{"formula": "reaction Hacac* → acac* + H* on Co/Si-terminated CoSi(100)", "case": "Hacac: acetylacetone (enol), acac: acetylacetonate", "xc": "r2SCAN+rVV10//rev-vdW-DF2", "remark": "not checked against measurements; the slab's lower magnetic state isn't used", "reaction energy relative to isolated adsorbed species, without coadsorbate interactions [eV]": -0.40}
{"formula": "gaseous GeCl2(C2H4)", "case": "name: dichloro(ethylene)germanium", "xc": "CCSD(T)//ωB97X-D3(BJ)", "remark": "not checked against measurements", "vertical ionization potential [eV]": 9.71, "adiabatic ionization energy [eV]": 8.95, "vertical first electron affinity [eV]": 0.43, "AEA [eV]": 1.36, "VDE (anion) [eV]": 2.49}
{"formula": "W(CH₃)Br* → WBr* + CH₃* on W(110)", "xc": "rev-vdW-DF2", "remark": "this method puts whole depositions too far uphill", "reaction energy relative to isolated adsorbed species, without coadsorbate interactions [eV]": 0.17}
{"formula": "vacancy-compensated Sc-doped ZrO₂ (monoclinic, P21/c) with 12.5% Sc on cation sites and 3.12% vacancies on O sites", "case": "stress-free, one quasi-random Zr28Sc4O62 cell", "xc": "DFT-r2SCAN", "remark": "not checked against measurements", "ε_∞ (mean)": 4.73}
{"formula": "amorphous Al₂O₃ with 7.2 OH per 100 Å² of surface", "case": "MoO2Cl2 adsorbed on a full inhibitor layer of dichlorodimethylsilane (bound by SiMe2Cl2 + H* → SiC2H6Cl* + HCl; 3.6 per nm²), less one molecule per cell,, 1.11 nm² cell", "xc": "transition-state theory on HSE06-D3(BJ)//r2SCAN+rVV10", "remark": "not checked against measurements; one patch of a glass that a learned potential made; the slab has a lower form; with estimated vibrations", "Arrhenius desorption activation energy of the intact molecule at 400 °C [eV]": 0.69, "log10 of the molecular desorption rate constant in s⁻¹ at 250 °C": 9.7, "log10 of the molecular desorption rate constant in s⁻¹ at 400 °C": 11.3, "log10 of the molecular desorption rate constant in s⁻¹ at 550 °C": 12.2}
{"formula": "the gas-phase ligand exchange NbH3Cp2 + Al(CH3)3 → NbH2(CH3)Cp2 + AlH(CH3)2", "xc": "r2SCAN-D4//ωB97X-D3(BJ)", "remark": "not checked against measurements", "Δ‡H at 298 K (singlet PES, referenced to separated reactants) [kJ/mol]": 102.5}
{"formula": "isolated Re atom on a suspended pristine 1T-PtS₂ monolayer", "xc": "HSE06+rVV10 on r2SCAN+rVV10 geometries", "remark": "not checked against measurements; assumes that the spin changes freely", "activation energy for penetration of the sheet from the site where it lands [eV]": 1.62, "E_b for penetration through the sheet, from the most stable site [eV]": 1.50}
{"formula": "isolated neutral B–Cs atom pair", "case": "lowest electronic state found, relative to the separate atoms", "xc": "scalar-relativistic LDA", "remark": "not checked against measurements", "E_int at R = 0.2 Å [eV]": 5248.2, "E_int at R = 0.25 Å [eV]": 3265.0, "E_int at R = 0.3 Å [eV]": 2153.3, "E_int at R = 0.35 Å [eV]": 1500.9, "E_int at R = 0.4 Å [eV]": 1090.7, "E_int at R = 0.5 Å [eV]": 612.9}
{"formula": "reaction SiH4* → SiH3* + H* on Ni/Si-terminated NiSi(111) precovered with 1.3 (Cp) per nm²", "case": "1.54 nm² cell", "xc": "harmonic transition-state theory on rev-vdW-DF2", "remark": "this method missed its lab check on clean surfaces' barriers; an adsorbed state may be short-lived; the barrier may be too low, as DFT didn't follow the whole path", "log10 of the forward rate constant in s⁻¹ at 200 °C": 10.3, "log10 of the forward rate constant in s⁻¹ at 300 °C": 10.3, "log10 of the forward rate constant in s⁻¹ at 400 °C": 10.3}
{"formula": "gas-phase reaction between SiH(CH₃)₃ and SiHCl yielding the insertion product CH₃Si(CH₃)₂SiH₂Cl", "xc": "ωB97X-D3(BJ)", "Hirshfeld charge on the less positive Si at the reaction site in the product [e]": 0.22, "Hirshfeld charge on the more positive Si at the reaction site in the product [e]": 0.29}
{"formula": "RuCpEt(CO)2 adsorbed on amorphous HfO2 with 6.7 OH per nm²", "case": "coverage 0.84 per nm², intact", "xc": "ωB97M-V//r2SCAN+rVV10", "remark": "not checked against measurements; one small patch, and a learned potential made the glass", "adsorption energy (negative if bound) [eV]": -1.18}
{"formula": "the gas-phase reaction Hf(N(CH3)2)3Cp + SiH3NHSiH3 → Hf(N(SiH3)2)(N(CH3)2)2Cp + HN(CH3)2", "case": "second reactant: a molecular model of an imide bridge; surface modeled: silicon nitride", "xc": "r2SCAN-D4//ωB97X-D3(BJ)", "remark": "not checked against measurements", "Δ‡H at 298 K (singlet PES, referenced to separated reactants) [kJ/mol]": 7.7}
{"formula": "second transition state in the aqueous cleavage of the Si-O bond of Si(CH3)2-O in the ring Si(CH3)2O(SiH2O)2 (a cluster model of a low-k organosilicate) by HF", "case": "3 further explicit waters, etchant at 1 mol/L, associative path; at this point: Si-O breaks and 2 H transfers", "xc": "B3LYP-D4/C-PCM", "Si–O(leaving group) distance [angstrom]": 1.963, "imaginary frequency (absolute value) [cm^-1]": 340}
{"formula": "the reaction CH3NH2* → CH2NH2* + H* on Co(0001)", "xc": "RPBE//rev-vdW-DF2", "remark": "not checked against measurements", "reaction energy relative to isolated adsorbed species, without coadsorbate interactions [eV]": 0.44}
{"formula": "chromium substituting for aluminum at the 180-degree domain wall on (112̄0) in wurtzite AlN", "case": "the armchair inversion boundary, charge 0, one defect per 107 Å² of wall, wall moving held flat", "xc": "PBEsol on r2SCAN+rVV10 geometries", "remark": "not checked against measurements", "barrier to the wall stepping through the defect in the more favourable direction [eV]": 1.716, "activation energy for the domain wall to step through the defect (harder direction) [eV]": 1.716, "highest overall energy barrier for domain-wall motion past the defect in the easier direction [eV]": 2.113, "overall activation energy for the domain wall to cross the defect, harder direction [eV]": 2.126, "domain-wall propagation barrier in the absence of the defect, at equal wall area [eV]": 1.873}
{"formula": "amorphous SiO₂ with 4.1 OH per 100 Å² of surface", "case": "MoO2Cl2 adsorbed on a full inhibitor layer of butyl(dimethylamino)dimethylsilane (bound by SiMe2(nBu)(NMe2) + H* → SiC6H15* + C2H7N; 2.1 per nm²), less one molecule per cell,, 1.45 nm² cell", "xc": "transition-state theory on optB88-vdW//r2SCAN+rVV10", "remark": "not checked against measurements; one patch of a glass that a learned potential made; the slab has a lower form; with estimated vibrations", "Arrhenius desorption activation energy of the intact molecule at 400 °C [eV]": 0.60, "log10 of the molecular desorption rate constant in s⁻¹ at 250 °C": 10.6, "log10 of the molecular desorption rate constant in s⁻¹ at 400 °C": 12.0, "log10 of the molecular desorption rate constant in s⁻¹ at 550 °C": 12.8}
{"formula": "β-Si₃N₄(0001) with 6.0 surface NH₂ and 6.0 surface NH species per square nanometre", "case": "reaction N-Ta(NtBu)(NEt2)2* + NH3 → N-Ta(NtBu)(NH2)(NEt2)* + HNEt2 (co-reactant's ligand exchange; following N-H* + Ta(NtBu)(NEt2)3 → N-Ta(NtBu)(NEt2)2* + HNEt2; the grafted Ta is bonded to one NH of the surface), 1.50 nm² cell", "xc": "transition-state theory on r2SCAN+rVV10", "remark": "this method missed its lab check on barriers", "log10(k/s⁻¹) from the adsorbed state at 300 °C": 5.4, "log10(k/s⁻¹) from the adsorbed state at 400 °C": 6.5}
{"formula": "gas-phase reaction CoCl2(NMe3) → CoCl2 + NMe3", "xc": "ωB97M(2)//PBE0-D3(BJ)", "remark": "this method missed its lab check", "bond dissociation enthalpy at 298 K [kJ/mol]": 126.5}
{"formula": "wurtzite beryllium oxide", "sg": "P6₃mc", "case": "Moᵢ", "xc": "r2SCAN with HSE06 band edges", "remark": "a lower state may be missing; an unsure finite-size correction; such peaks were too low in GaN", "vertical emission energy for radiative electron capture by the +2 state [eV]": 3.68}
{"formula": "Al₃Sc (scandium trialuminide)", "sg": "Pm3̄m", "case": "0.2 at.% excess Al", "xc": "PBEsol + dilute-defect thermodynamics", "remark": "the same calculation in r2SCAN missed its lab check on diffusion in compounds; no saddle was resolved above the path's highest minimum; the saddle point is unconfirmed", "Arrhenius activation energy of diffusion by Al interstitials at 300 °C, including defect formation and migration [eV]": 2.82}
{"formula": "Si(100)-(2×1), OH + H on every dimer, non-alternating (all OH on the same side of the dimer row)", "case": "reaction O-H* + O-Si(SiCl3)Cl2* → (O)2Si(SiCl3)Cl* + HCl (later ligand exchange; following O-H* + Si2Cl6 → O-Si(SiCl3)Cl2* + HCl; the grafted Si is bonded to one O of the surface; SiCl3 = trichlorosilyl), 1.18 nm² cell", "xc": "RPBE//r2SCAN+rVV10", "remark": "not checked against measurements; includes a rearrangement after desorption; may be largely strain", "desorption energy of the volatile product [eV]": -0.84}
{"formula": "La₃Ni₂B₂N₃", "sg": "I4/mmm", "case": "r2SCAN structure", "xc": "DFT-HSE06", "(ρ₀λ)_a, constant mean free path [×10⁻¹⁶ Ω m²]": 11.7, "product of bulk resistivity and electron mean free path for current along c, with constant mean free path [×10⁻¹⁶ Ω m²]": 38.1, "resistivity times electron mean free path (same λ for all states, from the directional mean of the conductivity) [×10⁻¹⁶ Ω m²]": 15.2}
{"formula": "SiI3 adsorbed on Si-terminated HfSi(210) (axes b < c < a)", "xc": "optB88-vdW//rev-vdW-DF2", "remark": "the same calculation in rev-vdW-DF2 missed its lab check; an adsorbate has partly split; some starts fell apart, so it may be short-lived", "formation energy relative to HI(g), SiH₄(g) and H₂(g) [eV]": -4.86}
{"formula": "RuAl(110) (clean surface)", "case": "C atom (bonded to 3 H and C; 4.0 Å above the adsorbate-free surface's top heavy atom) of intact adsorbed Si(OEt)4, coverage 1.00 per nm²", "xc": "r2SCAN on r2SCAN+rVV10 geometries", "remark": "at best metastable, as a reacted form is lower", "Bader atomic charge q(C) in the electronic ground state [e]": 0.05}
{"formula": "hydrogen ion (proton) bound to O at the 180° ferroelectric domain wall on (010) in polar orthorhombic (Pca2₁) HfO₂", "case": "with the tetragonal pattern kept and the polar layers in register, charge +1, defect at (0.25, 0.75, 0.25) of the non-polar parent's cell, 3-fold O site, one defect per 53 Å² of wall, wall moving with oxygen staying in its cation tetrahedron", "xc": "PBEsol on r2SCAN+rVV10 geometries", "remark": "not checked against measurements", "domain-wall propagation barrier in the absence of the defect, at equal wall area [eV]": 0.234}
{"formula": "zinc-blende AlAs", "sg": "F-43m", "case": "Zr on Al's site, charge +1, no free-carrier scattering", "xc": "HSE06 (partly with r2SCAN force constants) + T-matrix and Boltzmann transport", "remark": "the same calculation in r2SCAN missed its lab check on dopants that give free carriers; the defect's scattering is probably a little low", "n_defect for a 10% reduction in κ_L at 300 K [cm^-3]": 2.1e+18, "n_defect for a 50% reduction in κ_L at 300 K [cm^-3]": 3.4e+19}
{"formula": "polar orthorhombic (Pca21) HfO2 with Mg on 3.12% of the cation sites and compensating vacancies on 1.56% of the O sites", "case": "(111) film at +1% biaxial strain, one quasi-random Hf31MgO63 cell, single domain, axis 1 the long one and 3 along the polarization as counted from fluorite", "xc": "DFT (LDA)", "remark": "not checked against measurements", "elastic stiffness C44 [GPa]": 86, "elastic stiffness C55 [GPa]": 84, "elastic stiffness C66 [GPa]": 124}
{"formula": "polar orthorhombic (Pca21) Hf₀.₅Zr₀.₅O₂ with Lu on 12.5% of the cation sites and compensating vacancies on 3.12% of the O sites", "case": "stress-free, one quasi-random Hf14Zr14Lu4O62 cell, lowest unconstrained path found for polarization reversal in 32 formula units", "xc": "r2SCAN+rVV10", "volume per cation site at the transition state [Å³]": 33.87, "calculated electronic band gap (at the transition state) [eV]": 4.21}
{"formula": "short-circuited Mo(110)/Hf₀.₅Zr₀.₅O₂(001)/Mo(110) capacitor with a polar Pca2_1 film", "case": "10 cation planes thick, ordered alloy, bcc Mo strained to fit the film, abrupt single-domain model, polarization counted from cubic fluorite, at the interface that the polarization points away from", "xc": "r2SCAN+rVV10", "remark": "not checked against measurements", "areal density of Zr(film)–Mo(electrode) contacts [per nm²]": 13.9, "closest Zr(film)···Mo(electrode) contact [angstrom]": 2.93, "avg. contact length, film Zr to electrode Mo [angstrom]": 3.41}
{"formula": "wurtzite aluminum nitride", "sg": "P6₃mc", "case": "V_N, charge -2, spin 1/2, about Cs symmetry, nucleus: N with 4 Al at 1.87 to 2.02 Å, 2.02 Å from the atom with the most spin, mean of 2 alike", "xc": "DFT-HSE06", "remark": "the sign means little, as η is near 1", "quadrupolar coupling constant C_Q for nitrogen-14 [MHz]": -0.40, "η_Q": 0.98}
{"formula": "aqueous conversion of [MoF3(OH)2(H2O)]⁻ (distorted octahedral, triplet) to [MoOF3(H2O)2]⁻ (octahedral, singlet)", "case": "balanced by liquid water", "xc": "PBE0-D3(BJ)/SMD//B3LYP-D4 with no outer waters", "remark": "not checked against measurements", "ΔG⦵ at 25 °C [kJ/mol]": 64.4}
{"formula": "SiBr₃* → SiBr₂* + Br* on the Si-terminated tetragonal WSi₂(112) surface", "xc": "harmonic transition-state theory on optB88-vdW//rev-vdW-DF2", "remark": "the same calculation in rev-vdW-DF2 missed its lab check on barriers; the saddle has no imaginary mode on a rigid slab; the saddle is mainly another motion than the bond's breaking", "log10 of the forward rate constant in s⁻¹ at 200 °C": 9.7, "log10 of the forward rate constant in s⁻¹ at 300 °C": 10.1, "log10 of the forward rate constant in s⁻¹ at 400 °C": 10.4, "common logarithm of the rate constant of the back reaction in s⁻¹ per site, at 300 °C and unit coverages": 6.2}